{"formula": "C3GeSi4", "sg": "P-43m", "case": "N substituting for C (NC), 1-in-12 replacement", "xc": "DFT (PBE)", "lattice constant a [Å]": 4.691, "mean distance from the doped site to its 4 nearest neighbours [Å]": 2.002, "change in volume per atom [%]": -0.498}
{"formula": "(001) HfN3Zr2 surface", "sg": "Immm", "case": "9.6 Å thick film", "xc": "DFT (PBEsol)", "surface energy [J/m2]": 2.77}
{"formula": "NiSi", "case": "(010)-oriented film, thickness ~8 Å, Pd replacing the outermost Ni atoms", "xc": "DFT (PBE)", "work function [eV]": 4.82}
{"formula": "HfTi3N4", "sg": "P4/mmm", "xc": "DFT (PBE)", "formation energy [eV/atom]": -1.72}
{"formula": "L12 Pd3Sn", "sg": "Pm-3m", "case": "Bi substituting for Sn, 1 in 8", "xc": "r2SCAN meta-GGA", "calculated gap between filled and empty levels [eV]": 0.000}
{"formula": "ordered Hf0.8Zr0.2Se2", "sg": "C2/m", "case": "two-dimensional crystal, 1L", "xc": "PBE+D3(BJ)", "hole mass (harmonic mean over directions) [m_e]": 0.174}
{"formula": "Ge7Si9", "sg": "Pm", "xc": "DFT (PBEsol)", "lattice constant a [Å]": 7.833, "lattice constant b [Å]": 3.926, "lattice constant c [Å]": 11.74}
{"formula": "Hf2S3Se3Zr", "sg": "P3m1", "case": "neutral Zr-on-Hf antisite (ZrHf) (site 1 of 2), 36-site supercell, all Δμ = 0 relative to the elemental phases", "xc": "r2SCAN+D3(BJ)", "formation energy [eV]": 0.02}
{"formula": "GeMoSi5W2", "sg": "Cm", "xc": "r2SCAN+SOC", "density of states within about 0.4 eV of the Fermi level [states/eV per atom]": 0.112}
{"formula": "Zr2Ti3N5", "sg": "R-3m", "case": "P substituting for N (site 3 of 3), 6.67% P", "xc": "DFT (PBEsol)", "density of states within about 0.4 eV of the Fermi level [states/eV per atom]": 0.388}
{"formula": "Al2B3P5", "sg": "Cm", "xc": "HSE06@PBE", "calculated band gap [eV]": 1.28}
{"formula": "Cl6KRbW", "sg": "F-43m", "xc": "MS2", "density of states within about 0.4 eV of the Fermi level [states/eV per atom]": 0.827}
{"formula": "(001) CoNiSi4 surface", "sg": "C2/m", "case": "19.2 Å thick film", "xc": "DFT-LDA", "mean distance to the nearest neighbour [Å]": 2.274, "distance between the film's outermost nuclei [Å]": 18.24, "shortest distance between two atoms [Å]": 2.236}
{"formula": "D019 Co3Mo", "case": "Cu substituting for Co (CuCo), 1-in-18 replacement", "xc": "DFT (PBE)", "substitution energy [eV]": 0.71}
{"formula": "As2In4NSb", "sg": "Pm", "xc": "DFT-LDA", "density of states within about 0.4 eV of the Fermi level [states/eV per atom]": 0.132}
{"formula": "LiNiO2", "sg": "I41/amd", "case": "(001) surface, 4.2 Å film", "xc": "DFT (PBE)", "mean distance to the nearest neighbour [Å]": 1.952, "distance between the film's outermost nuclei [Å]": 2.573, "shortest distance between two atoms [Å]": 1.894}
{"formula": "Bi4Sb2Te9", "case": "Pb substituting for Sb (PbSb) in a sheet, 1-in-4 replacement", "xc": "DFT-LDA", "calculated widest gap near the Fermi level [eV]": 0.685, "calculated gap between filled and empty levels [eV]": 0.000}
{"formula": "Li6Pb2Pt", "sg": "P-62m", "case": "Sb substituting for Pb (SbPb), 1-in-6 replacement", "xc": "DFT (PBEsol)", "remark": "doubtful", "substitution energy [eV]": -0.76}
{"formula": "Hf2TiVO8", "sg": "Cmm2", "case": "neutral O vacancy (site 2 of 4), 24-atom cell", "xc": "DFT (PBE)", "remark": "doubtful", "density of states within about 0.4 eV of the Fermi level [states/eV per atom]": 0.279, "spin polarisation near the Fermi level [%]": 96.65}
{"formula": "rhombohedral BiFeO3", "case": "Co substituting for Fe (CoFe), 1-in-6 replacement", "xc": "DFT (PBE)", "lattice constant a [Å]": 5.608, "lattice constant c [Å]": 13.96, "mean distance from the doped site to its 6 nearest neighbours [Å]": 2.058, "change in volume per atom [%]": -0.738}
{"formula": "FeIrCo12", "sg": "R-3", "xc": "SevenNet-l3i5 (machine-learned potential)", "shear modulus (Hill average) [GPa]": 80.21, "Young's modulus (Hill average) [GPa]": 202.0, "elastic constant C11 [GPa]": 301.1, "elastic constant C12 [GPa]": 83.92, "elastic constant C13 [GPa]": 38.67, "elastic constant C33 [GPa]": 331.8}
{"formula": "CrSiTeS2", "case": "sheet", "xc": "DFT-LDA", "remark": "not the ground state", "electron affinity [eV]": 4.78}
{"formula": "(11-20) ordered MgS0.5Se0.5 surface", "sg": "R3m", "case": "10.1 Å thick film", "xc": "HSE06@PBE", "calculated band gap [eV]": 3.94}
{"formula": "(11-20) HfN2W surface", "sg": "P-6m2", "case": "5.8 Å thick film", "xc": "r2SCAN meta-GGA", "surface energy [J/m2]": 2.68}